DFT results

HISS gives one F atom replacing one O atom in a-InGaZnO$_4$ cooled at a rate of 270 K ps⁻¹ (oxygen site, original nearest neighbors: Zn 1.93 Å, In 2.06 Å, In 2.13 Å) (remark: a learned potential made the glass; not checked against measurements; one site in one model) a reaction energy of filling the O vacancy (negative if favourable) (from ½F2, charge 0 when empty and +1 when filled, Fermi level at the conduction band minimum) of -4.90 eV and a reaction energy of filling the O vacancy (negative if favourable) (from ½F2, charge +2 when empty and +1 when filled, Fermi level at the conduction band minimum) of -5.27 eV.
HISS predicts that F_O in amorphous In-Ga-Zn-O (In:Ga:Zn = 1:4:1) (on a threefold-coordinated O site with Ga (1.87, 2.10 Å) and In (2.18 Å) neighbors in the pristine host) (remark: a learned potential made the glass; not checked against measurements; one site in one model) has a reaction energy of filling the O vacancy (negative if favourable) (from ½F2, charge 0 when empty and +1 when filled, Fermi level at the conduction band minimum) of -5.17 eV and a reaction energy of filling the O vacancy (negative if favourable) (from ½F2, charge +2 when empty and +1 when filled, Fermi level at the conduction band minimum) of -4.98 eV.
HSE06 hybrid DFT gives F_O in amorphous In-Ga-Zn-O (In:Ga:Zn = 2:3:1) (oxygen site, original nearest neighbors: Ga 1.83 Å, In 2.01 Å, In 2.33 Å) (remark: a learned potential made the glass; not checked against measurements; one site in one model) a reaction energy of filling the O vacancy (negative if favourable) (from ½F2, charge 0 when empty and +1 when filled, Fermi level at the conduction band minimum) of -3.24 eV and a reaction energy of filling the O vacancy (negative if favourable) (from ½F2, charge +2 when empty and +1 when filled, Fermi level at the conduction band minimum) of -5.14 eV.
HISS predicts that N on O's site in amorphous In-Zn oxide (In:Zn = 1:1) (at an O site originally bonded to Zn at 1.87 Å, Zn at 1.95 Å, In at 2.03 Å) (remark: a learned potential made the glass; not checked against measurements, and a related check on crystals missed; one site in one model) has a reaction energy of filling the O vacancy (negative if favourable) (from ½N2, charge 0 when empty and -1 when filled, Fermi level at the conduction band minimum) of 1.06 eV and a reaction energy of filling the O vacancy (negative if favourable) (from ½N2, charge +2 when empty and -1 when filled, Fermi level at the conduction band minimum) of 0.03 eV.
HISS gives F on O's site in amorphous In-Ga-Zn oxide (In:Ga:Zn = 5:1:3) (at an O site originally bonded to Zn at 1.91 Å, Zn at 1.98 Å, In at 2.16 Å, In at 2.23 Å) (remark: a learned potential made the glass; not checked against measurements; one site in one model) a reaction energy of filling the O vacancy (negative if favourable) (from ½F2, charge 0 when empty and +1 when filled, Fermi level at the conduction band minimum) of -4.63 eV and a reaction energy of filling the O vacancy (negative if favourable) (from ½F2, charge +2 when empty and +1 when filled, Fermi level at the conduction band minimum) of -4.67 eV.
HSE06 hybrid DFT predicts that N-doped amorphous In-Ga-O (one N_O, In:Ga = 1:5) (at the oxygen site with four gallium nearest neighbours at 1.89, 1.93, 2.06 and 2.28 Å prior to defect formation) (remark: a learned potential made the glass; not checked against measurements, and a related check on crystals missed; one site in one model) has a reaction energy of filling the O vacancy (negative if favourable) (from ½N2, charge 0 when empty and -1 when filled, Fermi level at the conduction band minimum) of -0.13 eV and a reaction energy of filling the O vacancy (negative if favourable) (from ½N2, charge +2 when empty and -1 when filled, Fermi level at the conduction band minimum) of 0.16 eV.
r2SCAN meta-GGA gives N-doped amorphous In-Zn-O (one N_O, In:Zn = 2:1) (at the oxygen site with four indium nearest neighbours at 2.13, 2.17, 2.18 and 2.24 Å prior to defect formation) (remark: a learned potential made the glass; not checked against measurements, and a related check on crystals missed; one site in one model; in a larger cell the conduction band may take its electrons) a reaction energy of filling the O vacancy (negative if favourable) (from ½N2, charge +2 when empty and -1 when filled, Fermi level at the conduction band minimum) of 3.14 eV.
HSE06 hybrid DFT predicts that F-doped amorphous In-Ga-O (one F_O, In:Ga = 3:1) (In–O bond distances of 2.06, 2.07 and 2.10 Å at this oxygen site before the defect is introduced) (remark: a learned potential made the glass; not checked against measurements; one site in one model) has a reaction energy of filling the O vacancy (negative if favourable) (from ½F2, charge 0 when empty and +1 when filled, Fermi level at the conduction band minimum) of -4.72 eV and a reaction energy of filling the O vacancy (negative if favourable) (from ½F2, charge +2 when empty and +1 when filled, Fermi level at the conduction band minimum) of -4.07 eV.
HSE06 hybrid DFT predicts that F_O in amorphous In-Ga-Zn-O (In:Ga:Zn = 4:2:3) (In–O bond distances of 2.05, 2.10 and 2.11 Å at this oxygen site before the defect is introduced) (remark: a learned potential made the glass; not checked against measurements; one site in one model) has a reaction energy of filling the O vacancy (negative if favourable) (from ½F2, charge 0 when empty and +1 when filled, Fermi level at the conduction band minimum) of -4.19 eV and a reaction energy of filling the O vacancy (negative if favourable) (from ½F2, charge +2 when empty and +1 when filled, Fermi level at the conduction band minimum) of -4.62 eV.
HSE06 hybrid DFT gives nitrogen incorporated in place of oxygen in the amorphous Ga$_2$O$_3$ network (Ga–O bond distances of 1.82, 1.87 and 2.16 Å at this oxygen site before the defect is introduced) (remark: a learned potential made the glass; not checked against measurements, and a related check on crystals missed; one site in one model) a reaction energy of filling the O vacancy (negative if favourable) (from ½N2, charge 0 when empty and -1 when filled, Fermi level at the conduction band minimum) of -0.83 eV and a reaction energy of filling the O vacancy (negative if favourable) (from ½N2, charge +2 when empty and -1 when filled, Fermi level at the conduction band minimum) of -2.15 eV.
HSE06 (relaxed in HSE06) predicts that F_O in amorphous In-Ga-Zn-O (In:Ga:Zn = 2:1:1) (fourfold O site in the pristine host, with Zn at 1.97 Å and In at 2.16, 2.18 and 2.26 Å) (remark: a learned potential made the glass; not checked against measurements; one site in one model) has a reaction energy of filling the O vacancy (negative if favourable) (from ½F2, charge 0 when empty and +1 when filled, Fermi level at the conduction band minimum) of -4.75 eV and a reaction energy of filling the O vacancy (negative if favourable) (from ½F2, charge +2 when empty and +1 when filled, Fermi level at the conduction band minimum) of -4.58 eV.
HSE06 hybrid DFT gives N on O's site in amorphous In-Ga oxide (In:Ga = 2:1) (at an O site originally bonded to In at 2.14 Å, In at 2.16 Å, In at 2.20 Å, In at 2.38 Å) (remark: a learned potential made the glass; not checked against measurements, and a related check on crystals missed; one site in one model) a reaction energy of filling the O vacancy (negative if favourable) (from ½N2, charge 0 when empty and -1 when filled, Fermi level at the conduction band minimum) of 0.59 eV and a reaction energy of filling the O vacancy (negative if favourable) (from ½N2, charge +2 when empty and -1 when filled, Fermi level at the conduction band minimum) of 0.35 eV.
r2SCAN meta-GGA gives F_O in amorphous In-Ga-Zn-O (In:Ga:Zn = 3:1:2) (O site, defect-free cell: d(O–Ga) = 1.85 Å, d(O–Zn) = 2.02, 2.05 Å, d(O–In) = 2.11 Å) (remark: a learned potential made the glass; not checked against measurements; one site in one model) a reaction energy of filling the O vacancy (negative if favourable) (from ½F2, charge 0 when empty and +1 when filled, Fermi level at the conduction band minimum) of -4.36 eV and a reaction energy of filling the O vacancy (negative if favourable) (from ½F2, charge +2 when empty and +1 when filled, Fermi level at the conduction band minimum) of -3.57 eV.
HISS gives Cl_O in amorphous In-Ga-Zn-O (In:Ga:Zn = 1:2:1) (oxygen position formerly bound to two gallium atoms at 1.84 and 1.93 Å, indium at 2.10 Å and zinc at 2.30 Å) (remark: a learned potential made the glass; not checked against measurements; one site in one model; includes a lasting rearrangement of the glass) a reaction energy of filling the O vacancy (negative if favourable) (from ½Cl2, charge 0 when empty and +1 when filled, Fermi level at the conduction band minimum) of -0.88 eV and a reaction energy of filling the O vacancy (negative if favourable) (from ½Cl2, charge +2 when empty and +1 when filled, Fermi level at the conduction band minimum) of -2.37 eV.
r2SCAN meta-GGA predicts that fluorine incorporated in place of oxygen in the amorphous In$_2$O$_3$ network (at the oxygen site with four indium nearest neighbours at 2.17, 2.18, 2.29 and 2.37 Å prior to defect formation) (remark: a learned potential made the glass; not checked against measurements; one site in one model) has a reaction energy of filling the O vacancy (negative if favourable) (from ½F2, charge +2 when empty and +1 when filled, Fermi level at the conduction band minimum) of -3.52 eV.
r2SCAN meta-GGA predicts that F-doped amorphous Ga-Zn-O (one F_O, Ga:Zn = 5:1) (Ga–O bond distances of 1.85, 1.85 and 1.89 Å at this oxygen site before the defect is introduced) (remark: a learned potential made the glass; not checked against measurements; one site in one model; a lower form of another sort isn't counted) has a reaction energy of filling the O vacancy (negative if favourable) (from ½F2, charge 0 when empty and +1 when filled, Fermi level at the conduction band minimum) of -3.40 eV and a reaction energy of filling the O vacancy (negative if favourable) (from ½F2, charge +2 when empty and +1 when filled, Fermi level at the conduction band minimum) of -3.25 eV.
HSE06 hybrid DFT predicts that F-doped amorphous In-Zn-O (one F_O, In:Zn = 1:2) (at an O site originally bonded to Zn at 1.95 Å, In at 2.15 Å, In at 2.23 Å, Zn at 2.46 Å, In at 2.48 Å) (remark: a learned potential made the glass; not checked against measurements; one site in one model) has a reaction energy of filling the O vacancy (negative if favourable) (from ½F2, charge 0 when empty and +1 when filled, Fermi level at the conduction band minimum) of -4.90 eV and a reaction energy of filling the O vacancy (negative if favourable) (from ½F2, charge +2 when empty and +1 when filled, Fermi level at the conduction band minimum) of -3.19 eV.
HSE06 (relaxed in HSE06) gives Cl on O's site in amorphous In-Ga oxide (In:Ga = 1:2) (at an O site originally bonded to Ga at 1.83 Å, In at 2.06 Å, In at 2.15 Å) (remark: a learned potential made the glass; not checked against measurements; one site in one model) a reaction energy of filling the O vacancy (negative if favourable) (from ½Cl2, charge 0 when empty and +1 when filled, Fermi level at the conduction band minimum) of -0.89 eV and a reaction energy of filling the O vacancy (negative if favourable) (from ½Cl2, charge +2 when empty and +1 when filled, Fermi level at the conduction band minimum) of -1.32 eV.
HSE06 hybrid DFT gives N-doped amorphous Ga-Zn-O (one N_O, Ga:Zn = 1:1) (on a threefold-coordinated O site with Ga (1.83, 1.88 Å) and Zn (1.99 Å) neighbors in the pristine host) (remark: a learned potential made the glass; not checked against measurements, and a related check on crystals missed; one site in one model) a reaction energy of filling the O vacancy (negative if favourable) (from ½N2, charge 0 when empty and -1 when filled, Fermi level at the conduction band minimum) of -1.07 eV and a reaction energy of filling the O vacancy (negative if favourable) (from ½N2, charge +2 when empty and -1 when filled, Fermi level at the conduction band minimum) of -2.48 eV.
DD-PBE0 predicts that N-doped amorphous Ga-Zn-O (one N_O, Ga:Zn = 2:1) (on a threefold-coordinated O site with Ga (1.84, 1.88 Å) and Zn (1.96 Å) neighbors in the pristine host) (remark: a learned potential made the glass; not checked against measurements, and a related check on crystals missed; one site in one model) has a reaction energy of filling the O vacancy (negative if favourable) (from ½N2, charge 0 when empty and -1 when filled, Fermi level at the conduction band minimum) of -1.31 eV and a reaction energy of filling the O vacancy (negative if favourable) (from ½N2, charge +2 when empty and -1 when filled, Fermi level at the conduction band minimum) of -3.60 eV.
r2SCAN meta-GGA predicts that F-doped amorphous In-Zn-O (one F_O, In:Zn = 1:5) (at an O position whose bonds measured 1.98 and 2.01 Å to Zn and 2.16 and 2.23 Å to In before the defect was created) (remark: a learned potential made the glass; not checked against measurements; one site in one model) has a reaction energy of filling the O vacancy (negative if favourable) (from ½F2, charge 0 when empty and +1 when filled, Fermi level at the conduction band minimum) of -5.11 eV and a reaction energy of filling the O vacancy (negative if favourable) (from ½F2, charge +2 when empty and +1 when filled, Fermi level at the conduction band minimum) of -4.70 eV.
DD-PBE0 gives N_O in amorphous In-Ga-Zn-O (In:Ga:Zn = 1:3:2) (Ga–O bond distances of 1.85, 1.87 and 1.89 Å at this oxygen site before the defect is introduced) (remark: a learned potential made the glass; not checked against measurements, and a related check on crystals missed; one site in one model) a reaction energy of filling the O vacancy (negative if favourable) (from ½N2, charge 0 when empty and -1 when filled, Fermi level at the conduction band minimum) of -1.84 eV and a reaction energy of filling the O vacancy (negative if favourable) (from ½N2, charge +2 when empty and -1 when filled, Fermi level at the conduction band minimum) of -2.45 eV.
HISS predicts that Cl on O's site in amorphous In-Ga-Zn oxide (In:Ga:Zn = 3:2:1) (at an O site originally bonded to Zn at 2.01 Å, In at 2.04 Å, In at 2.10 Å) (remark: a learned potential made the glass; not checked against measurements; one site in one model) has a reaction energy of filling the O vacancy (negative if favourable) (from ½Cl2, charge 0 when empty and +1 when filled, Fermi level at the conduction band minimum) of -1.63 eV and a reaction energy of filling the O vacancy (negative if favourable) (from ½Cl2, charge +2 when empty and +1 when filled, Fermi level at the conduction band minimum) of -2.08 eV.
r2SCAN meta-GGA gives N-doped amorphous In-Zn-O (one N_O, In:Zn = 5:1) (In–O bond distances of 2.04, 2.11 and 2.15 Å at this oxygen site before the defect is introduced) (remark: a learned potential made the glass; not checked against measurements, and a related check on crystals missed; one site in one model) a reaction energy of filling the O vacancy (negative if favourable) (from ½N2, charge 0 when empty and -1 when filled, Fermi level at the conduction band minimum) of 1.16 eV and a reaction energy of filling the O vacancy (negative if favourable) (from ½N2, charge +2 when empty and -1 when filled, Fermi level at the conduction band minimum) of 2.20 eV.
r2SCAN meta-GGA gives F-doped amorphous Ga-Zn-O (one F_O, Ga:Zn = 1:5) (fourfold O site in the pristine host, with Ga at 1.87 Å and Zn at 2.02, 2.03 and 2.12 Å) (remark: a learned potential made the glass; not checked against measurements; one site in one model) a reaction energy of filling the O vacancy (negative if favourable) (from ½F2, charge 0 when empty and +1 when filled, Fermi level at the conduction band minimum) of -4.73 eV and a reaction energy of filling the O vacancy (negative if favourable) (from ½F2, charge +2 when empty and +1 when filled, Fermi level at the conduction band minimum) of -4.36 eV.
HISS gives N_O in amorphous In-Ga-Zn-O (In:Ga:Zn = 4:1:1) (fourfold O site in the pristine host, with Ga at 1.98 Å and In at 2.11, 2.23 and 2.43 Å) (remark: a learned potential made the glass; not checked against measurements, and a related check on crystals missed; one site in one model) a reaction energy of filling the O vacancy (negative if favourable) (from ½N2, charge +2 when empty and -1 when filled, Fermi level at the conduction band minimum) of 0.47 eV.
HSE06 (relaxed in HSE06) gives Cl on O's site in amorphous In-Ga oxide (In:Ga = 1:1) (at an O site originally bonded to Ga at 1.83 Å, In at 2.11 Å, In at 2.16 Å) (remark: a learned potential made the glass; not checked against measurements; one site in one model) a reaction energy of filling the O vacancy (negative if favourable) (from ½Cl2, charge 0 when empty and +1 when filled, Fermi level at the conduction band minimum) of -1.91 eV and a reaction energy of filling the O vacancy (negative if favourable) (from ½Cl2, charge +2 when empty and +1 when filled, Fermi level at the conduction band minimum) of -2.78 eV.
HISS gives F_O in amorphous In-Ga-Zn-O (In:Ga:Zn = 1:1:2) (oxygen site, original nearest neighbors: Ga 1.82 Å, Zn 1.96 Å, Zn 1.97 Å) (remark: a learned potential made the glass; not checked against measurements; one site in one model) a reaction energy of filling the O vacancy (negative if favourable) (from ½F2, charge 0 when empty and +1 when filled, Fermi level at the conduction band minimum) of -4.41 eV and a reaction energy of filling the O vacancy (negative if favourable) (from ½F2, charge +2 when empty and +1 when filled, Fermi level at the conduction band minimum) of -5.18 eV.
DD-PBE0 gives Cl-doped amorphous Ga-Zn-O (one Cl_O, Ga:Zn = 1:2) (fourfold O site in the pristine host, with Ga at 1.89 Å and Zn at 1.96, 2.01 and 2.02 Å) (remark: a learned potential made the glass; not checked against measurements; one site in one model) a reaction energy of filling the O vacancy (negative if favourable) (from ½Cl2, charge 0 when empty and +1 when filled, Fermi level at the conduction band minimum) of -1.45 eV and a reaction energy of filling the O vacancy (negative if favourable) (from ½Cl2, charge +2 when empty and +1 when filled, Fermi level at the conduction band minimum) of -2.98 eV.
DD-PBE0 gives N_O in amorphous In-Ga-Zn-O (In:Ga:Zn = 1:1:4) (oxygen site, original nearest neighbors: Ga 1.82 Å, Zn 1.89 Å, Zn 1.92 Å) (remark: a learned potential made the glass; not checked against measurements, and a related check on crystals missed; one site in one model) a reaction energy of filling the O vacancy (negative if favourable) (from ½N2, charge 0 when empty and -1 when filled, Fermi level at the conduction band minimum) of 0.34 eV and a reaction energy of filling the O vacancy (negative if favourable) (from ½N2, charge +2 when empty and -1 when filled, Fermi level at the conduction band minimum) of -1.11 eV.